First-principles data

| formula | space group | theory | remark | result |
|---|---|---|---|---|
| NbSi<sub>5</sub>C<sub>6</sub> | P3m1 | PBEsol | - | formation energy per atom -0.1 eV atom⁻¹ |
| ZrSi5C2Ge4 | Cm | rSCAN | doubtful | density of states within about 0.4 eV of the Fermi energy 0.068 states/eV per atom |